Task: estimate the MACE-MPA-0 (machine-learned potential) result for TaWTiN3 (P-62c).
Answer: speed of sound (shear waves, polycrystal) 2.560 km/s and θD^el 393.6 K